DFT results

When MnFe2Ni9 in P-3m1 (+1.5% uniaxial strain along [1-100]) is calculated with revTPSS, the net spin moment is 1.2 μB per atom.

When intermetallic CoAg in P-6m2, no. 187 (uniaxial strain ε = -3% along [11-20]) is calculated with DFT-PBE, the net spin moment is 0.9 μB per atom.